* (110) Co2HfSc surface (space group P4/mmm, no. 123), t_film = 8.8 Å: DFT-PBEsol vacuum work function 4.07 eV
* (11-20) CGeV2 surface (space group P63/mmc, no. 194), t_film = 4.5 Å: DFT-PBEsol vacuum work function 4.23 eV
* ScZr4N4 (space group I4/m), (001) surface, 9.1 Å film: DFT-HSE06 vacuum work function 2.49 eV
* Y3Ag3Si2Ge (space group P-62m), (10-10) surface, 12.1 Å film: DFT-r2SCAN vacuum work function 2.81 eV
* Ca5Ag4Zn (space group P4/mmm), (101) surface, 3.6 Å film: BEEF-vdW vacuum work function 3.23 eV
* (11-20) CGe2Si3 surface (space group P3m1, no. 156), t_film = 5.5 Å: DFT-r2SCAN vacuum work function 5.03 eV
* (100) FLaPRh surface (space group P4/nmm, no. 129), t_film = 7.8 Å: DFT-r2SCAN vacuum work function 3.51 eV
* Zr8Au (space group I4/mmm), (100) surface, 19.1 Å film: DFT (LDA) vacuum work function 2.93 eV
* CaPt2AlGe (space group P4/nmm), (100) surface, 4.1 Å film: DFT-r2SCAN vacuum work function 3.60 eV
* (110) ordered Ba0.5Ca0.5Au surface (space group P4/mmm, no. 123), t_film = 8.0 Å: DFT-r2SCAN vacuum work function 2.55 eV
* (100) Co2Pt surface (space group C2/m, no. 12), t_film = 15.4 Å: DFT-PBEsol vacuum work function 4.84 eV
* Co6TaTi5, (010) film, thickness ≈ 12 Å, indexed as {110} in the underlying cubic cell, Ir substituted for the outermost Co: BLYP vacuum work function 3.45 eV
* As2GeNi5, (001) film, thickness t ≈ 11 Å (ordered-cell indices), Sb substitution at the outermost As sites: DFT (LDA) vacuum work function 4.65 eV
* (001) HfNi2Te3 surface (space group C2/m, no. 12), t_film = 7.1 Å: r2SCAN+rVV10 vacuum work function 4.77 eV
* S2Se4Sn2Ta (space group C2/m, no. 12), sheet, 2-layer: r2SCAN+D3(BJ) vacuum work function 5.42 eV
* CoPt5, (110) film, thickness ≈ 8 Å, indexed as {100} in the underlying cubic cell, Ir substituted for the outermost Co: DFT-r2SCAN (remark: doubtful) vacuum work function 5.62 eV
* (110) ordered W0.1Mo0.9 surface (space group P4/mmm, no. 123), t_film = 6.6 Å: r2SCAN+SOC vacuum work function 4.77 eV
* (0001) Ni3Sn-type Pt3U surface, t_film = 5.0 Å: mBEEF vacuum work function 4.70 eV
* CNb2, (010) film, approx. thickness 8 Å, V instead of the outermost Nb: rev-vdW-DF2 vacuum work function 3.98 eV
* HfVSe4 (space group P21/m), sheet, 2 layers: HSE06+D3(BJ) (remark: doubtful: the cells may be in different spin or electronic states, so their differences needn't come from the stated change) vacuum work function 6.10 eV
* CoGaSc2, (110) film, approx. thickness 9 Å, Cu instead of the outermost Ga: HSEsol vacuum work function 3.56 eV
* (10-10) AgAl4Ge2La surface (space group R-3m, no. 166), t_film = 4.9 Å: DFT-HSE06 vacuum work function 4.47 eV
* RuTa5, (010) film, thickness ≈ 14 Å, indexed as {110} in the underlying cubic cell, Hf substituted for the outermost Ta: DFT-r2SCAN vacuum work function 4.65 eV
* As4CuPdSr2, (110) film, thickness t ≈ 8 Å (ordered-cell indices), Co substitution at the outermost Pd sites: DFT-PBEsol vacuum work function 3.75 eV
* (100) ordered Hf0.5Ti0.5B2 surface (space group I-4m2, no. 119), t_film = 8.0 Å: DFT-PBEsol vacuum work function 4.67 eV
* CaNiSi2, (11-20) film, thickness t ≈ 8 Å (ordered-cell indices), Sr substitution at the outermost Ca sites: DFT-HSE06 vacuum work function 3.40 eV
* (11-20) B4ScV surface (space group P6/mmm, no. 191), t_film = 9.1 Å: DFT (LDA) vacuum work function 4.96 eV
* (100) PdRh2Si2 surface (space group P4/mbm, no. 127), t_film = 13.8 Å: DFT-PBEsol vacuum work function 4.87 eV
* LiReO3 (space group R3c), (11-20) surface, 7.6 Å film: AM05 vacuum work function 4.17 eV
* RuRhCoAl3 (space group P3m1), (11-20) surface, 4.1 Å film: DFT-PBEsol vacuum work function 4.77 eV
* Mn2Ge (space group P-62m), (10-10) surface, 11.1 Å film: DFT-PBEsol vacuum work function 4.34 eV
* (110) Ag2Cu7 surface (space group Immm, no. 71), t_film = 4.2 Å: r2SCAN+SOC vacuum work function 4.67 eV